{"compound": "the reaction CHCHCHCHCC* + O* → CCHCHCHCC* + OH* on Mo(111)", "method": "optB88-vdW//rev-vdW-DF2", "remark": "not checked against measurements", "reaction energy (each species adsorbed separately) [eV]": 0.04}
{"compound": "CH2CHO* + O* → CHCHO* + OH* step on the (110) surface of W", "method": "r2SCAN+rVV10//rev-vdW-DF2", "remark": "not checked against measurements", "reaction energy (each species adsorbed separately) [eV]": 0.70}
{"compound": "surface reaction H2O(ads) + Cl(ads) → HCl(ads) + OH(ads) on Si-terminated PtSi(011) (lattice parameters b < a < c)", "method": "optB88-vdW//rev-vdW-DF2", "remark": "not checked against measurements", "reaction energy (each species adsorbed separately) [eV]": 0.28}
{"compound": "amorphous SiO2 with 4.1×10¹⁴ OH/cm²", "system": "reaction [C2H3O2]* + Ru(EtCp)(NC4H4) → EtCp* + [C2H3O2]Ru(NC4H4) (Ru(EtCp)(NC4H4) = (ethylcyclopentadienyl)(pyrrolyl)ruthenium) at a full inhibitor layer of acetic acid (bound by AcOH + OH* → C2H3O2* + H2O; 3.4 per nm²), less one molecule per cell,, supercell area of 1.45 nm²", "method": "r2SCAN+rVV10", "remark": "not checked against measurements; one patch of a glass that a learned potential made; the slab has a lower form", "reaction energy (from the separated reactants to the adsorbed products) [eV]": 1.38, "reaction energy (from the separated reactants to the separated products) [eV]": 2.96}